First-principles data

| Crystal | Space group | System | Method | Maximum excursion d_max of the primary knock-on atom (PKA) following a recoil of 29.7 eV [angstrom] | Maximum excursion d_max of the primary knock-on atom (PKA) following a recoil of 32.6 eV [angstrom] | Maximum excursion d_max of the primary knock-on atom (PKA) following a recoil of 35.7 eV [angstrom] | Maximum excursion d_max of the primary knock-on atom (PKA) following a recoil of 42.8 eV [angstrom] | Maximum excursion d_max of the primary knock-on atom (PKA) following a recoil of 51.4 eV [angstrom] | Maximum excursion d_max of the primary knock-on atom (PKA) following a recoil of 61.6 eV [angstrom] |
|---|---|---|---|---|---|---|---|---|---|
| BN | F-43m | recoiling B atom, bonded to 4 N, 184-atom cell at 0 K, kicked about 3° off [110], 38° from pointing at a bonded neighbour, on a line that passes 0.1 Å from the B atom 2.5 Å ahead | r²SCAN molecular dynamics | 3.16 | 3.36 | 3.44 | 3.57 | 3.65 | 3.77 |